Simulation summary

MACE-MPA-0 (machine-learned potential) gives intermetallic GaFe in Pm-3m, No. 221 a bulk modulus of 112 GPa. PET-OMat-S (machine-learned potential) gives intermetallic Mn<sub>3</sub>Pd<sub>4</sub>In in I4/mmm, No. 139 (remark: not the ground state) a bulk modulus of 123 GPa. PBEsol gives Mg4Bi2N in I4/mmm a bulk modulus of 60 GPa. r2SCAN gives hafnium manganese antimonide (HfMn<sub>2</sub>Sb<sub>2</sub>) in I4/mmm, No. 139 a bulk modulus of 85 GPa. rev-vdW-DF2 gives trigonal ZrHfSnTe6 in P3m1 a bulk modulus of 27 GPa. HISS gives KHCl2 in R-3m a bulk modulus of 12 GPa. MACE-MPA-0 (machine-learned potential) predicts that scandium vanadium nickel oxide (Sc<sub>2</sub>VNiO<sub>6</sub>) in P2<sub>1</sub>/c, No. 14 has a bulk modulus of 185 GPa. vdW-DF-cx gives Ca3PbSe4 in P4/mmm a bulk modulus of 52 GPa.